Calculated properties

compound; space group; functional; remark; result
CdHgSTe; P3m1; DFT (PBEsol); doubtful; "stiffness matrix element C44 10.89 GPa; Poisson's ratio (Hill) 0.385; v_L (polycrystal) 3.096 km s⁻¹; v_t (polycrystal) 1.338 km s⁻¹; elastic-constant Debye temperature T_D 145.3 K"
HfZrNbN3; P3m1; SevenNet-0 (machine-learned potential); -; "stiffness matrix element C44 122.1 GPa; Poisson's ratio (Hill) 0.367; v_L (polycrystal) 6.491 km s⁻¹; v_t (polycrystal) 2.973 km s⁻¹; elastic-constant Debye temperature T_D 439.2 K"
ScCuTe2; P3m1; MACE-MPA-0 (machine-learned potential); -; "stiffness matrix element C44 20.56 GPa; Poisson's ratio (Hill) 0.328; v_L (polycrystal) 3.885 km s⁻¹; v_t (polycrystal) 1.965 km s⁻¹; elastic-constant Debye temperature T_D 220.6 K"
In5P3AsSb; R3m; DFT (PBE); -; stiffness matrix element C44 22.91 GPa